Simulation summary

Crystal  Space group  Case  Method  Remark  Energy of formation [eV/atom]
Nb$_2$WHfO$_8$  C2/m, no. 12  -  PBEsol  doubtful: it includes the strain energy of another functional's geometry  -2.69
Au$_2$ZnSnS$_4$  I$\bar{4}$2m, no. 121  -  PBEsol  -  -0.25
CuMnSb  I$\bar{4}$m2, no. 119  -  SCAN  doubtful: it includes the strain energy of another functional's geometry  -0.12
La$_2$Pb  P6$_3$/mmc, no. 194  -  PBE  -  -0.47
GeSb$_2$Se$_4$  -  ultrathin sheet  rev-vdW-DF2  -  -0.20
Mo$_2$S$_3$Te  P3m1, no. 156  -  PBEsol  doubtful: it includes the strain energy of another functional's geometry  -0.74
Hg$_4$Sn$_2$S$_4$TeSe  Amm2, no. 38  -  PBE  -  -0.16
Ba$_2$VO$_3$F  P4/nmm, no. 129  -  PBE+U  -  -3.13
Ba$_2$PbAs$_2$  Cmc2$_1$, no. 36  -  PBEsol  -  -0.83
H2CoSeO5  C2/c  -  PBE  -  -0.77
CdZnPt$_2$F$_{12}$  P$\bar{1}$, no. 2  -  r2SCAN  doubtful: it includes the strain energy of another functional's geometry  -1.91
BaCaSn$_2$O$_6$  P4/mmm, no. 123  -  MACE-MPA-0 (machine-learned potential)  -  -2.28